Simulation summary

HSE predicts that Ag₄Cu (001) [C2/c, no. 15] (9.2-Å-thick slab) has a work function of 4.40 eV.